{"compound": "(11-20)-oriented wurtzite CdTe surface", "system": "9.3 Å film", "method": "PBE+D3(BJ)", "remark": "doubtful: it includes the strain energy of another functional's geometry", "surface formation energy [J/m²]": 0.32}
{"compound": "In", "space_group": "I4/mmm", "system": "(001) surface, 6.7 Å film", "method": "r²SCAN+D3(BJ)", "remark": "doubtful: it includes the strain energy of another functional's geometry", "surface formation energy [J/m²]": 0.52, "measured": "In (I4/mmm): mean surface energy = 0.63 J/m² (generally measured just below melting point)"}
{"compound": "PtPdAuIn", "space_group": "Pmm2", "system": "(110) surface, 7.1 Å film", "method": "PET-MAD-S 1.6 (machine-learned potential)", "surface formation energy [J/m²]": 1.08}
{"compound": "(11-20)-oriented ordered Mg0.25Zn0.75O surface", "space_group": "#156", "system": "4.9 Å film", "method": "PBEsol", "surface formation energy [J/m²]": 1.17}
{"compound": "(010)-oriented PdSeS surface", "space_group": "#19", "system": "11.5 Å film", "method": "PBEsol", "surface formation energy [J/m²]": 0.65}
{"compound": "(001)-oriented rock-salt AlN surface", "system": "6.1 Å film", "method": "LDA", "remark": "doubtful: it includes the strain energy of another functional's geometry", "surface formation energy [J/m²]": 1.71}
{"compound": "SrIn2P2", "space_group": "P63/mmc", "system": "(11-20) surface, 8.2 Å film", "method": "PET-OMAD-S+D3(BJ) (machine-learned potential)", "surface formation energy [J/m²]": 1.11}
{"compound": "(110)-oriented HfTi2N3 surface", "space_group": "#139", "system": "8.7 Å film", "method": "WC", "remark": "doubtful: it includes the strain energy of another functional's geometry", "surface formation energy [J/m²]": 1.66}
{"compound": "(11-20)-oriented ordered Mg0.5Zn0.5O surface", "space_group": "#160", "system": "4.8 Å film", "method": "r²SCAN+rVV10", "surface formation energy [J/m²]": 1.51}
{"compound": "(11-20)-oriented TaMoCN surface", "space_group": "#156", "system": "5.9 Å film", "method": "revPBE", "remark": "doubtful: it includes the strain energy of another functional's geometry", "surface formation energy [J/m²]": 2.23}
{"compound": "TiNiSi2", "space_group": "Pmn21", "system": "(100) surface, 5.7 Å film", "method": "r2SCAN", "remark": "doubtful: it includes the strain energy of another functional's geometry", "surface formation energy [J/m²]": 1.55}
{"compound": "(100)-oriented CuBiOTe surface", "space_group": "#129", "system": "4.0 Å film", "method": "MACE-MPA-0 (machine-learned potential)", "surface formation energy [J/m²]": 0.21}
{"compound": "(100)-oriented Ta3Ga2 surface", "space_group": "#127", "system": "10.3 Å film", "method": "PBE", "remark": "doubtful: it includes the strain energy of another functional's geometry", "surface formation energy [J/m²]": 2.61}
{"compound": "(11-20)-oriented Si5CGe4 surface", "space_group": "#160", "system": "5.6 Å film", "method": "LDA", "remark": "doubtful: it includes the strain energy of another functional's geometry", "surface formation energy [J/m²]": 0.98}
{"compound": "(11-20)-oriented MgSiN2 surface", "space_group": "#156", "system": "9.3 Å film", "method": "SevenNet-0+D3(BJ) (machine-learned potential)", "surface formation energy [J/m²]": 1.29}
{"compound": "(11-20)-oriented Al2CS surface", "space_group": "#160", "system": "6.9 Å film", "method": "rVV10", "remark": "doubtful: it includes the strain energy of another functional's geometry", "surface formation energy [J/m²]": 1.35}